First-principles data

| formula | symmetry | case | method | remark | result |
|---|---|---|---|---|---|
| LaCrSi3 | P63/mmc, No. 194 | - | r²SCAN + SOC | - | orbital moment of La for c-axis magnetisation -0.007 Bohr magnetons; orbital moment of Cr for c-axis magnetisation 0.002 Bohr magnetons; orbital contribution to the Cr magnetic moment with spins oriented along the a axis 0.004 Bohr magnetons |
| Cs2AuCl5 | I4mm | 197Au Mössbauer spectrum | r²SCAN+rVV10 | - | Au Mössbauer ΔE_Q -1.17 mm/s; electric field gradient V_zz at Au -11.0 ×10²¹ V/m²; EFG asymmetry parameter η at the Au site 0.00 |
| Cr16SiC4 | C2/m, No. 12 | - | r²SCAN | - | volume dependence of the magnetic moment, ∂ln m/∂ln V 5.07; bulk modulus under hydrostatic loading 121 GPa |
| Tl2HgSnTe4 | I-42m, No. 121 | - | r²SCAN+rVV10 | - | EFG asymmetry parameter η at the Tl site 0.09; electric field gradient V_zz at Hg -3.50 ×10²¹ V/m²; EFG asymmetry parameter η at the Hg site 0.00; Hg quadrupolar coupling constant C_Q (absolute value) 32.8 MHz; highest-frequency Hg NQR line 16.4 MHz |
| CaIrIn3 | Pnma | - | r²SCAN | - | Ir quadrupolar coupling constant C_Q (absolute value) 97.3 MHz; highest-frequency Ir NQR line 52.2 MHz |
| 1L SnS2 contacted by NiSi2(111) | - | - | r²SCAN+rVV10 | - | VL shift on addition of the two-dimensional layer 0.480 eV |
| IrPdSn4 | P4/mmm | 193Ir Mössbauer spectrum | r²SCAN | - | Ir Mössbauer ΔE_Q 0.55 mm/s; electric field gradient V_zz at Ir 3.56 ×10²¹ V/m²; EFG asymmetry parameter η at the Ir site 0.00 |
| LiSiBO4 | I-4, No. 82 | - | r²SCAN | signs depend on the cell's orientation | electrooptic constant r41 0.03 pm/V |
| UNiSi | Pnma, No. 62 | - | r²SCAN | - | distance to the convex hull 31 meV/atom; cohesive energy (E_coh) 5.48 eV per atom; D(E_F) 0.67 per eV per atom; bare electronic specific heat coefficient γ 4.77 mJ/(mol K²); mass per unit volume 10.64 g/cm3; energy of formation including the spin-orbit interaction -0.574 eV per atom |
| TaNiIr | Cmcm, No. 63 | - | r²SCAN | - | electric field gradient V_zz at Ir -10.8 ×10²¹ V/m²; EFG asymmetry parameter η at the Ir site 0.91; Ir quadrupolar coupling constant C_Q (absolute value) 213 MHz; highest-frequency Ir NQR line 120 MHz |
| Li2Mg3Au2Cd | P-4m2, No. 115 | - | r²SCAN | - | electric field gradient V_zz at Li -0.01 ×10²¹ V/m²; electric field gradient V_zz at Au 1.45 ×10²¹ V/m²; EFG asymmetry parameter η at the Au site 0.64; Au quadrupolar coupling constant C_Q (absolute value) 19.2 MHz; highest-frequency Au NQR line 10.2 MHz |
| B19 TiAu | Pmma, No. 51 | - | r²SCAN | - | Au quadrupolar coupling constant C_Q (absolute value) 196 MHz; highest-frequency Au NQR line 98.5 MHz |
| ScMn2Al4 | I4/mmm, No. 139 | - | r²SCAN + SOC | - | Mn orbital moment for magnetization along [1 −1 0] 0.017 Bohr magnetons; Mn orbital moment for magnetization along [110] 0.015 Bohr magnetons |
| SrZnSb2 | Pnma, No. 62 | - | r²SCAN + SOC | The undoped crystal's own electrons and holes change the coefficient by 10 μV/K or more up to 10²⁰ per cm³ at 300 K, up to 10²⁰ at 600 K and up to 10²¹ at 900 K, and the second set's often at heavier doping and lower temperature too. Those values, of which some even have their sign reversed, hang on the overlap, and on giving electrons and holes the same relaxation time. r2SCAN can close a real gap | intrinsic S_cc(300 K) 77 μV/K; intrinsic S_cc(600 K) 30 μV/K; intrinsic S_cc(900 K) -22 μV/K |
| Na3NpI7 | Cm | - | r²SCAN+rVV10 | - | energy of exfoliation 7.9 meV Å⁻²; exfoliation energy per atom 51 meV/atom; work function difference ΔΦ between the two faces of the monolayer 0.47 eV |
| Ba4AuGa | P4/mmm, No. 123 | 197Au Mössbauer spectrum | r²SCAN+rVV10 | - | Au Mössbauer ΔE_Q 0.33 mm/s; electric field gradient V_zz at Au 3.15 ×10²¹ V/m²; EFG asymmetry parameter η at the Au site 0.00 |
| BaPr2FeS5 | I4/mcm | - | r²SCAN shifted to the HSE06 gap | - | long-wavelength refractive index 2.91; ion-clamped dielectric constant 8.75; real part of the complex refractive index at 589 nm 2.66; birefringence Δn at long wavelengths 1.129; birefringence at 589 nm 1.350; photon energy at which the direct absorption coefficient reaches 1 μm⁻¹ 1.76 eV |
| Mn(SeO4)2 | C2/m | - | r²SCAN+rVV10 | - | rms vibrational amplitude of manganese along a single axis at T = 298 K 0.115 Å; rms vibrational amplitude of selenium along a single axis at T = 298 K 0.115 Å; rms vibrational amplitude of oxygen along a single axis at T = 298 K 0.142 Å |
| TiV6Sn6 | P6/mmm | - | r²SCAN | - | distance to the convex hull 12 meV/atom; D(E_F) 0.39 per eV per atom; bare electronic specific heat coefficient γ 12.0 mJ/(mol K²); mass per unit volume 7.49 g/cm3; energy of formation including the spin-orbit interaction -0.164 eV per atom |
| Eu2B5O9Br | Pnn2 | - | r²SCAN+U | - | paramagnetic Curie–Weiss temperature 2.2 K |
| C8H7CuO2S | Pc, No. 7 | mobile holes (h⁺) | r²SCAN + SOC | - | maximum S²σ/τ at 300 K 4.0 ×10¹⁰ W/(m K² s); maximum S²σ/τ at 600 K 7.6 ×10¹⁰ W/(m K² s); maximum S²σ/τ at 900 K 11 ×10¹⁰ W/(m K² s) |
| CsHgN | C2/m, No. 12 | - | r²SCAN+rVV10 | - | NN N–N separation 1.16 Å; NN Hg–Hg separation 2.92 Å; Cs–N nearest-neighbor distance 3.15 Å |
| rhombohedral GeSb2Te4(0001)/hexagonal Zr2N2S(0001) heterojunction | - | - | r²SCAN+rVV10 with HSE06 band edges | this method missed its lab check | E_c(GeSb2Te4) - E_c(Zr2N2S) -0.16 eV |
| brannerite-type MgV2O6 | C2/m | Si on V's site, in the growth that favours it most | r²SCAN with HSE06 band edges | - | formation energy ΔE_f with the Fermi level at the center of the bandgap 2.21 eV |